When Si solute at the bcc Mo Σ5 (001) twist grain boundary (1 solute atom per 0.99 nm²) is calculated with r2SCAN (remark: this method missed its lab check), the min E_seg vs. substitutional solute in bulk Mo (E_seg < 0: segregation favored) is -0.97 eV.